{"formula": "Ba2CaMgCd2P2As2", "sg": "Cm", "xc": "MS0", "remark": "doubtful", "electron effective mass [m_0]": 0.36}